Computed values

r2SCAN+rVV10 shifted to the HSE06 gap gives the rubidium hafnium bromide RbHf2Br9 (P2/c) a photon energy hν at the 1 per micron onset of direct absorption of 4.26 eV, a calculated excess of the optical onset over the energy gap of 0.18 eV, a photon energy hν at the 10 per micron onset of direct absorption of 4.42 eV, a direct absorption coefficient at 589 nm of 0.00 per μm and a photovoltaic efficiency limit of a 0.5 μm film from direct optical transitions of 0.0 %.